Calculated properties

* (In, Gd)-codoped w-AlN with In on 16.7% and Gd on 16.7% of cation sites, stress-free, one quasi-random Al32In8Gd8N48 cell, lowest unconstrained path found for polarization reversal in 48 formula units: HSE06 on r2SCAN+rVV10 geometries (remark: not checked against measurements) switching barrier 55.4 meV per formula unit
* amorphous In-Zn mixed oxide with a molar In-to-Zn ratio of 1:5, Zn atom (bonded to 4 O; 3.62 Å from the defect) at interstitial H (charge -1; as a hydroxyl; nearest metals Zn at 2.5 Å, Zn at 2.5 Å, Zn at 2.6 Å, Zn at 2.7 Å and In at 2.9 Å): DFT (r2SCAN) (remark: such values missed their lab check; a learned potential made the glass; it may ionize in a larger cell; metals trap two of the electrons, and in HSE06 such forms are almost never as stable as charge +1; includes a lasting rearrangement of the glass) quadrupole coupling C_Q of ⁶⁷Zn 24.2 MHz, field-gradient asymmetry η 0.23